Computed values

Within N12, ZrNi6Pt2 (space group Immm) (remark: doubtful: it includes the strain energy of another functional's geometry) is found to have an energy of mixing from ZrPt8 and ZrNi8 in the I4/mmm structure of -37.20 meV/atom.